Calculated properties

amorphous In-Zn mixed oxide with a molar In-to-Zn ratio of 1:5, O atom (of those within 4 Å) whose 1s level changes most at an O vacancy (charge 0); LAK on r²SCAN geometries (remark: such values missed their lab check; a learned potential made the glass; some sites may ionize in a larger cell; some sites include a lasting rearrangement of the glass); size of the quadrupole coupling C_Q of ¹⁷O (mean over 24 sites) 2.30 MHz; size of the quadrupole coupling C_Q of ¹⁷O (lowest of 24 sites) 0.81 MHz; size of the quadrupole coupling C_Q of ¹⁷O (highest of 24 sites) 4.07 MHz; scatter (1σ) of the size of the quadrupole coupling C_Q of ¹⁷O (over 24 sites) 0.99 MHz; size of the quadrupole coupling C_Q of ¹⁷O (mean over the 9 sites where it's bonded to 1 In and 3 Zn) 2.13 MHz; size of the quadrupole coupling C_Q of ¹⁷O (mean over the 8 sites where it's bonded to 4 Zn) 2.28 MHz
a-InGaZnO4 at a low density of 5.24 g/cm³, hydroxyl's O at interstitial H (charge -1; with two electrons trapped on metals); r²SCAN (remark: such values missed their lab check; a learned potential made the glass; some sites may ionize in a larger cell; some sites aren't minima in HSE06; most sites include a lasting rearrangement of the glass; most sites are probably less stable than at charge +1); size of the quadrupole coupling C_Q of ¹⁷O (mean over the 7 sites where it's bonded to 1 In and 1 Zn) 6.57 MHz; size of the quadrupole coupling C_Q of ¹⁷O (mean over the 4 sites where it's bonded to 1 In and 2 Zn) 5.97 MHz
amorphous In-Ga mixed oxide with a molar In-to-Ga ratio of 3:1, O atom (of those within 4 Å) whose 1s level changes most at interstitial H (charge -1); HSE06 on r²SCAN geometries (remark: such values missed their lab check; a learned potential made the glass; some sites may ionize in a larger cell; some sites aren't minima in HSE06; some sites include a lasting rearrangement of the glass; most sites probably have a lower form); size of the quadrupole coupling C_Q of ¹⁷O (mean over 34 sites) 4.02 MHz; size of the quadrupole coupling C_Q of ¹⁷O (lowest of 34 sites) 1.14 MHz; size of the quadrupole coupling C_Q of ¹⁷O (highest of 34 sites) 6.54 MHz; scatter (1σ) of the size of the quadrupole coupling C_Q of ¹⁷O (over 34 sites) 1.52 MHz; size of the quadrupole coupling C_Q of ¹⁷O (mean over the 8 sites where it's bonded to 2 In and 1 Ga) 4.99 MHz; size of the quadrupole coupling C_Q of ¹⁷O (mean over the 10 sites where it's bonded to 3 In) 4.30 MHz
amorphous phase of In-Ga-Zn-O with 4:2:3 cation stoichiometry, hydroxyl's O at interstitial H (charge -1; with two electrons trapped on metals); HSE06 on r²SCAN geometries (remark: such values missed their lab check; a learned potential made the glass; most sites may ionize in a larger cell; some sites include a lasting rearrangement of the glass; most sites are probably less stable than at charge +1); size of the quadrupole coupling C_Q of ¹⁷O (mean over 24 sites) 5.40 MHz; size of the quadrupole coupling C_Q of ¹⁷O (lowest of 24 sites) 2.44 MHz; size of the quadrupole coupling C_Q of ¹⁷O (highest of 24 sites) 7.27 MHz; scatter (1σ) of the size of the quadrupole coupling C_Q of ¹⁷O (over 24 sites) 1.05 MHz
amorphous phase of In-Ga-Zn-O with 4:1:1 cation stoichiometry, O atom (of those within 4 Å) whose 1s level changes most at an O vacancy holding one H (charge -1; with two electrons trapped on metals); r²SCAN (remark: such values missed their lab check; a learned potential made the glass; most sites may ionize in a larger cell; some sites aren't minima in HSE06; some sites include a lasting rearrangement of the glass; most sites are probably less stable than at charge +1); size of the quadrupole coupling C_Q of ¹⁷O (mean over 23 sites) 3.78 MHz; size of the quadrupole coupling C_Q of ¹⁷O (lowest of 23 sites) 0.97 MHz; size of the quadrupole coupling C_Q of ¹⁷O (highest of 23 sites) 5.89 MHz; scatter (1σ) of the size of the quadrupole coupling C_Q of ¹⁷O (over 23 sites) 1.44 MHz; size of the quadrupole coupling C_Q of ¹⁷O (mean over the 3 sites where it's bonded to 2 In and 1 Zn) 4.31 MHz; size of the quadrupole coupling C_Q of ¹⁷O (mean over the 6 sites where it's bonded to 3 In) 5.16 MHz
amorphous phase of In-Ga-Zn-O with 10:1:1 cation stoichiometry, O atom (of those within 4 Å) whose 1s level changes most at interstitial H (charge -1); HSE06 on r²SCAN geometries (remark: such values missed their lab check; a learned potential made the glass; some sites aren't minima in HSE06; some sites include a lasting rearrangement of the glass; most sites probably have a lower form); size of the quadrupole coupling C_Q of ¹⁷O (mean over 28 sites) 3.57 MHz; size of the quadrupole coupling C_Q of ¹⁷O (lowest of 28 sites) 0.86 MHz; size of the quadrupole coupling C_Q of ¹⁷O (highest of 28 sites) 5.90 MHz; scatter (1σ) of the size of the quadrupole coupling C_Q of ¹⁷O (over 28 sites) 1.49 MHz; size of the quadrupole coupling C_Q of ¹⁷O (mean over the 10 sites where it's bonded to 3 In) 4.54 MHz; size of the quadrupole coupling C_Q of ¹⁷O (mean over the 6 sites where it's bonded to 3 In and 1 Ga) 2.84 MHz
amorphous Ga-Zn mixed oxide with a molar Ga-to-Zn ratio of 1:5, O atom (of those within 4 Å) whose 1s level changes most at an O vacancy holding two H (charge 0); HSE06 on r²SCAN geometries (remark: such values missed their lab check; a learned potential made the glass; most sites include a lasting rearrangement of the glass); size of the quadrupole coupling C_Q of ¹⁷O (mean over 8 sites) 3.92 MHz; size of the quadrupole coupling C_Q of ¹⁷O (lowest of 8 sites) 1.38 MHz; size of the quadrupole coupling C_Q of ¹⁷O (highest of 8 sites) 5.53 MHz; scatter (1σ) of the size of the quadrupole coupling C_Q of ¹⁷O (over 8 sites) 1.41 MHz; size of the quadrupole coupling C_Q of ¹⁷O (mean over the 3 sites where it's bonded to 1 Ga and 2 Zn) 4.75 MHz; size of the quadrupole coupling C_Q of ¹⁷O (mean over the 3 sites where it's bonded to 3 Zn) 4.50 MHz
amorphous In-Ga mixed oxide with a molar In-to-Ga ratio of 2:1, hydroxyl's O at interstitial H (charge -1; with two electrons trapped on metals); r²SCAN (remark: such values missed their lab check; a learned potential made the glass; most sites may ionize in a larger cell; some sites aren't minima in HSE06; some sites include a lasting rearrangement of the glass; most sites are probably less stable than at charge +1); size of the quadrupole coupling C_Q of ¹⁷O (mean over 33 sites) 5.35 MHz; size of the quadrupole coupling C_Q of ¹⁷O (lowest of 33 sites) 3.37 MHz; size of the quadrupole coupling C_Q of ¹⁷O (highest of 33 sites) 6.98 MHz; scatter (1σ) of the size of the quadrupole coupling C_Q of ¹⁷O (over 33 sites) 1.05 MHz; size of the quadrupole coupling C_Q of ¹⁷O (mean over the 5 sites where it's bonded to 2 In) 5.98 MHz; size of the quadrupole coupling C_Q of ¹⁷O (mean over the 10 sites where it's bonded to 2 In and 1 Ga) 5.50 MHz
amorphous phase of In-Ga-Zn-O with 3:2:1 cation stoichiometry, hydroxyl's O at an O vacancy holding two H (charge +2); LAK on r²SCAN geometries (remark: such values missed their lab check; a learned potential made the glass); size of the quadrupole coupling C_Q of ¹⁷O (mean over 8 sites) 5.57 MHz; size of the quadrupole coupling C_Q of ¹⁷O (lowest of 8 sites) 3.43 MHz; size of the quadrupole coupling C_Q of ¹⁷O (highest of 8 sites) 7.79 MHz; scatter (1σ) of the size of the quadrupole coupling C_Q of ¹⁷O (over 8 sites) 1.33 MHz; size of the quadrupole coupling C_Q of ¹⁷O (mean over the 3 sites where it's bonded to 2 In and 1 Ga) 5.22 MHz; size of the quadrupole coupling C_Q of ¹⁷O (mean over the 4 sites where it's bonded to 1 In and 1 Ga) 6.36 MHz
amorphous phase of In-Ga-Zn-O with 2:1:2 cation stoichiometry, hydroxyl's O at interstitial H (charge +1); LAK on r²SCAN geometries (remark: such values missed their lab check; a learned potential made the glass; some sites aren't minima in HSE06; some sites include a lasting rearrangement of the glass); size of the quadrupole coupling C_Q of ¹⁷O (mean over 28 sites) 5.36 MHz; size of the quadrupole coupling C_Q of ¹⁷O (lowest of 28 sites) 3.11 MHz; size of the quadrupole coupling C_Q of ¹⁷O (highest of 28 sites) 7.16 MHz; scatter (1σ) of the size of the quadrupole coupling C_Q of ¹⁷O (over 28 sites) 1.03 MHz; size of the quadrupole coupling C_Q of ¹⁷O (mean over the 4 sites where it's bonded to 2 In) 6.02 MHz; size of the quadrupole coupling C_Q of ¹⁷O (mean over the 3 sites where it's bonded to 2 In and 1 Ga) 4.06 MHz
amorphous phase of In-Ga-Zn-O with 2:1:3 cation stoichiometry, O atom (of those within 4 Å) whose 1s level changes most at an O vacancy (charge 0); r²SCAN (remark: such values missed their lab check; a learned potential made the glass; some sites may ionize in a larger cell; some sites include a lasting rearrangement of the glass); size of the quadrupole coupling C_Q of ¹⁷O (mean over the 5 sites where it's bonded to 1 In, 1 Ga and 2 Zn) 2.37 MHz
amorphous phase of In-Ga-Zn-O with 1:4:1 cation stoichiometry, O atom (of those within 4 Å) whose 1s level changes most at an O vacancy holding one H (charge -1; with two electrons trapped on metals); LAK on r²SCAN geometries (remark: such values missed their lab check; a learned potential made the glass; some sites may ionize in a larger cell; some sites include a lasting rearrangement of the glass; most sites are probably less stable than at charge +1); size of the quadrupole coupling C_Q of ¹⁷O (mean over the 6 sites where it's bonded to 1 In and 2 Ga) 4.23 MHz
amorphous In-Ga mixed oxide with a molar In-to-Ga ratio of 1:5, hydroxyl's O at interstitial H (charge -1; with two electrons trapped on metals); HSE06 on r²SCAN geometries (remark: such values missed their lab check; a learned potential made the glass; some sites may ionize in a larger cell; some sites aren't minima in HSE06; most sites include a lasting rearrangement of the glass; most sites are probably less stable than at charge +1); size of the quadrupole coupling C_Q of ¹⁷O (mean over the 12 sites where it's bonded to 1 In and 1 Ga) 6.37 MHz; size of the quadrupole coupling C_Q of ¹⁷O (mean over the 3 sites where it's bonded to 1 In and 2 Ga) 6.33 MHz
amorphous phase of In-Ga-Zn-O with 1:3:6 cation stoichiometry, O atom (of those within 4 Å) whose 1s level changes most at an O vacancy (charge 0); r²SCAN (remark: such values missed their lab check; a learned potential made the glass; some sites may ionize in a larger cell; some sites include a lasting rearrangement of the glass); size of the quadrupole coupling C_Q of ¹⁷O (mean over 33 sites) 3.43 MHz; size of the quadrupole coupling C_Q of ¹⁷O (lowest of 33 sites) 1.45 MHz; size of the quadrupole coupling C_Q of ¹⁷O (highest of 33 sites) 5.76 MHz; scatter (1σ) of the size of the quadrupole coupling C_Q of ¹⁷O (over 33 sites) 1.36 MHz; size of the quadrupole coupling C_Q of ¹⁷O (mean over the 3 sites where it's bonded to 1 Ga and 2 Zn) 4.77 MHz
amorphous phase of In-Ga-Zn-O with 2:1:1 cation stoichiometry, O atom (of those within 4 Å) whose 1s level changes most at an O vacancy holding one H (charge -1; with two electrons trapped on metals); r²SCAN (remark: such values missed their lab check; a learned potential made the glass; most sites may ionize in a larger cell; some sites aren't minima in HSE06; some sites include a lasting rearrangement of the glass; most sites are probably less stable than at charge +1); size of the quadrupole coupling C_Q of ¹⁷O (mean over 34 sites) 4.00 MHz; size of the quadrupole coupling C_Q of ¹⁷O (lowest of 34 sites) 1.06 MHz; size of the quadrupole coupling C_Q of ¹⁷O (highest of 34 sites) 6.13 MHz; scatter (1σ) of the size of the quadrupole coupling C_Q of ¹⁷O (over 34 sites) 1.29 MHz; size of the quadrupole coupling C_Q of ¹⁷O (mean over the 6 sites where it's bonded to 2 In and 1 Ga) 4.92 MHz; size of the quadrupole coupling C_Q of ¹⁷O (mean over the 3 sites where it's bonded to 2 In and 1 Zn) 4.74 MHz
amorphous In-Zn mixed oxide with a molar In-to-Zn ratio of 1:1, O atom (of those within 4 Å) whose 1s level changes most at an O vacancy holding one H (charge -1; with two electrons trapped on metals); HSE06 on r²SCAN geometries (remark: such values missed their lab check; a learned potential made the glass; most sites may ionize in a larger cell; some sites aren't minima in HSE06; most sites are probably less stable than at charge +1); size of the quadrupole coupling C_Q of ¹⁷O (mean over the 4 sites where it's bonded to 1 In and 3 Zn) 2.97 MHz
amorphous In-Zn mixed oxide with a molar In-to-Zn ratio of 1:3, hydroxyl's O at interstitial H (charge +1); LAK on r²SCAN geometries (remark: such values missed their lab check; a learned potential made the glass; some sites include a lasting rearrangement of the glass); size of the quadrupole coupling C_Q of ¹⁷O (mean over the 8 sites where it's bonded to 1 In and 2 Zn) 5.39 MHz; size of the quadrupole coupling C_Q of ¹⁷O (mean over the 12 sites where it's bonded to 3 Zn) 4.94 MHz
amorphous In-Ga oxide (In:Ga = 1:2), O atom (of those within 4 Å) whose 1s level changes most at an O vacancy (charge 0); HSE06 on r²SCAN geometries (remark: such values missed their lab check; a learned potential made the glass; some sites may ionize in a larger cell; some sites include a lasting rearrangement of the glass); size of the quadrupole coupling C_Q of ¹⁷O (mean over 33 sites) 4.85 MHz; size of the quadrupole coupling C_Q of ¹⁷O (lowest of 33 sites) 1.84 MHz; size of the quadrupole coupling C_Q of ¹⁷O (highest of 33 sites) 7.74 MHz; scatter (1σ) of the size of the quadrupole coupling C_Q of ¹⁷O (over 33 sites) 1.35 MHz; size of the quadrupole coupling C_Q of ¹⁷O (mean over the 4 sites where it's bonded to 3 Ga) 5.71 MHz; size of the quadrupole coupling C_Q of ¹⁷O (mean over the 9 sites where it's bonded to 2 In and 1 Ga) 4.70 MHz
amorphous In-Ga mixed oxide with a molar In-to-Ga ratio of 1:1, O atom (of those within 4 Å) whose 1s level changes most at an O vacancy (charge 0); HSE06 on r²SCAN geometries (remark: such values missed their lab check; a learned potential made the glass; some sites may ionize in a larger cell; some sites aren't minima in HSE06; some sites include a lasting rearrangement of the glass); size of the quadrupole coupling C_Q of ¹⁷O (mean over the 3 sites where it's bonded to 2 In and 2 Ga) 3.34 MHz; size of the quadrupole coupling C_Q of ¹⁷O (mean over the 3 sites where it's bonded to 3 In) 4.56 MHz; size of the quadrupole coupling C_Q of ¹⁷O (mean over the 3 sites where it's bonded to 3 In and 1 Ga) 3.35 MHz; size of the quadrupole coupling C_Q of ¹⁷O (mean over the 5 sites where it's bonded to 1 In and 2 Ga) 5.31 MHz